Calculated properties

According to revPBE, a neutral aluminum vacancy in scandium indium aluminum nitride (ScInAlN₃) (#156) (supercell size: 24 atoms, reference: pure elements) (remark: doubtful: it includes the strain energy of another functional's geometry) has a defect formation enthalpy ΔHf of 6.9 eV.
At the r²SCAN+rVV10 level, a fluorine dopant on an oxygen site in manganese indium oxide (MnIn₂O₄) (#141) (sublattice concentration 1/16) shows a computed maximum bandgap in the neighbourhood of the Fermi energy of 0.661 eV and a computed energy gap between occupied and unoccupied states of 0.000 eV.